First-principles data

## TiMo3S6Se2 (Pmm2)
HSE12 results
DOS within ~0.4 eV of EF: 0.172 states/eV per atom

## ScZr4 intermetallic (C2/m), neutral interstitial H atom (H_i), 30-atom supercell
GGA-PBEsol results
DOS within ~0.4 eV of EF: 1.352 states/eV per atom

## Fe3PtPd3Ni5 intermetallic (Pm)
MGGAC results
DOS within ~0.4 eV of EF: 0.635 states/eV per atom
electron spin polarization in an energy window around EF: -56.75 %
largest local magnetic moment (spin contribution): 3.424 μ_B

## Ni3Sn2Sb2 (P1)
GGA-PBEsol results
DOS within ~0.4 eV of EF: 0.429 states/eV per atom

## NbW2MoCo8 intermetallic (P-4m2)
BEEF-vdW results
DOS within ~0.4 eV of EF: 1.599 states/eV per atom
electron spin polarization in an energy window around EF: -17.75 %
largest local magnetic moment (spin contribution): 0.818 μ_B

## Sc5Ag4Al intermetallic (P4/mmm), neutral Sc on the Ag site (ScAg) (14-fold site), 40-atom supercell
GGA-PBEsol results
DOS within ~0.4 eV of EF: 1.022 states/eV per atom

## YPt3Ni2 intermetallic (P6/mmm)
AM05 results
DOS within ~0.4 eV of EF: 0.880 states/eV per atom

## Ca2CdHgGe2 (P-4m2)
GGA-PBEsol results
DOS within ~0.4 eV of EF: 0.299 states/eV per atom
ΔH_mix relative to CaHgGe (P4/nmm) and CaCdGe (P4/nmm): -4.587 meV per atom

## Sc2SbTe (R3m)
r²SCAN results
DOS within ~0.4 eV of EF: 0.545 states/eV per atom

## V4PS8 (F-43m), neutral vanadium on the S site (4-fold site), 26-atom supercell
LDA results
DOS within ~0.4 eV of EF: 0.638 states/eV per atom
total spin magnetic moment of the cell: 0.000 μ_B
largest local magnetic moment (spin contribution): 0.000 μ_B

## Y6Si2SbTe3 (P-1), neutral Sb on the Te site (SbTe) (site 1 of 2), 36-atom supercell
GGA-PBEsol results
DOS within ~0.4 eV of EF: 0.218 states/eV per atom

## FeCo2Ga intermetallic (Fm-3m), substitutional In impurity at the Fe site (InFe), site fraction 1/8
r²SCAN results
DOS within ~0.4 eV of EF: 0.544 states/eV per atom
electron spin polarization in an energy window around EF: -28.01 %
total spin magnetic moment of the cell: 37.23 μ_B
largest local magnetic moment (spin contribution): 2.989 μ_B

## L12 CrNi3, substitutional Mo impurity at the Cr site (MoCr), site fraction 1/8
GGA-PBEsol results
DOS within ~0.4 eV of EF: 1.141 states/eV per atom
electron spin polarization in an energy window around EF: 64.61 %
total spin magnetic moment of the cell: 16.83 μ_B
largest local magnetic moment (spin contribution): 2.189 μ_B

## HfNi2Si2 (I4/mmm)
MS0 results
DOS within ~0.4 eV of EF: 0.551 states/eV per atom

## TaSn3S4Se4 (Pm), substitutional Cl impurity at the Se site (ClSe) (site 1 of 3), site fraction 1/8
mBEEF results
DOS within ~0.4 eV of EF: 0.263 states/eV per atom

## cobalt nickel boride (Co5NiB2) (Pmn21), substitutional P impurity at the B site (PB) (site 2 of 2), site fraction 1/8
HSEsol results
remark: doubtful: the run may have ended in a false, metastable or unconverged electronic or spin state
DOS within ~0.4 eV of EF: 0.211 states/eV per atom
electron spin polarization in an energy window around EF: 0.82 %
total spin magnetic moment of the cell: 34 μ_B
largest local magnetic moment (spin contribution): 1.936 μ_B